Computed values

The solute element Pb at the (100)-oriented free surface of Cu in No. 225 (stepped (9 -1 1) surface without reconstruction, 11.4 Å terraces, steps parallel to [011], one first-layer Cu at the terrace center replaced by Pb for every 7.6 Å of step) was studied in DFT (PBEsol) (remark: converged only to about 0.04 eV), where its change in the work function from the clean surface's equals -0.09 eV.